unmodified copper (111), ordered monolayer of the thiol C6H5F9S (R-SH → RS* + ½ H2, R = 1H,1H,2H,2H-perfluorohexyl), 3.04 molecules per nm², 1 per cell / r2SCAN+rVV10 on rev-vdW-DF2 geometries (remark: not checked against measurements) / substrate work function before coating: 4.94 eV